Calculated properties

[DFT-r2SCAN] NaSbS2 in R-3m: density = 3.80 g/cm³, ΔE vs. competing phases = 64 meV per atom, cohesive energy per atom = 3.13 eV per atom; vs experiment: NaSbS2 (β, NaCl type, high-temperature modification, Fm-3m): density = 3.6 g/cm³ (X-ray density)